1. L12 Ni3Ge, gallium on the germanium site (GaGe), 1 out of 8: DFT (LDA) density of states within about 0.4 eV of the Fermi level 0.774 states/eV per atom